Calculated properties

crystal	case	theory	remark	isotropic ⁴⁷Ti hyperfine coupling a [MHz]	axial ⁴⁷Ti hyperfine coupling b (A∥ = a + 2b) [MHz]	quadrupole coupling eQVzz/h of ⁴⁷Ti [MHz]	net spin on the atom (in its Voronoi cell) [electrons]
rutile (O2Ti)	Mg_Ti-V_O pair, charge +1, spin 1/2, about C1 symmetry, nucleus: Ti with 6 O at 1.87 to 2.10 Å, 4.54 Å from the atom with the most spin, mean of 2 alike	PBEsol on HSE06 geometries	this charge is never the stable one	0.00	-0.24	-17.7	-0.001